We ran PET-OMat-S (machine-learned potential) on a neutral Ti-on-Sb antisite in Ti3Sb in Pm-3n (32-atom cell, Ti-rich) and found that its formation enthalpy is 0.12 eV. When a neutral gallium vacancy (V<sub>Ga</sub>) (site 1 of 2) in monoclinic indium gallium aluminum nitride In<sub>3</sub>Ga<sub>2</sub>AlN<sub>6</sub> in Cm (36-atom supercell, elemental reference states) is calculated with DFT-PBE, the formation enthalpy is 6.94 eV. When a neutral Sn interstitial in Pb2TiSnO6 in I4mm (30-atom cell, from the pure elements) is calculated with DFT-PBE (remark: doubtful: it includes the strain energy of another functional's geometry), the formation enthalpy is 8.46 eV. When a neutral Ge-on-Si antisite in Mg2GeSiO6 in R3 (40-atom cell, from the pure elements) is calculated with DFT-PBE, the formation enthalpy is 2.98 eV.